DFT results

Compound	Space group	System	Method	Surface energy per unit area [J m⁻²]
rhombohedral PtPdSi$_4$(11-20)	R-3m	8.7 Å film	PET-OMat-S (machine-learned potential)	0.89